At the WC level, Ag2Cu3NiSn2 (space group Pm) (+1.5% biaxial strain in the (100) plane) shows a computed band gap E_g of 0.00 eV.
At the GW (G0W0 from PBE) level, half-Heusler AuScSn (space group F-43m, #216) shows a computed band gap E_g of 0.17 eV.
According to rSCAN, cubic rubidium calcium fluoride (space group Pm-3m, #221) has a computed band gap E_g of 7.42 eV. Experiment gives RbCaF3 (Pm-3m) a band gap of 10.8 eV (perovskite, impurity luminescence excitation spectrum).
According to r2SCAN, ZnHgSSe (space group Pmm2) (-3% biaxial strain in the (001) plane) has a computed band gap E_g of 0.44 eV.